## BaSiO3 (R-3m)
PBEsol results
Hill shear modulus: 93.25 GPa
Young's modulus (Voigt–Reuss–Hill average): 231.0 GPa
single-crystal elastic constant C11: 272.9 GPa
single-crystal elastic constant C12: 97.02 GPa
single-crystal elastic constant C13: 46.00 GPa
single-crystal elastic constant C33: 408.2 GPa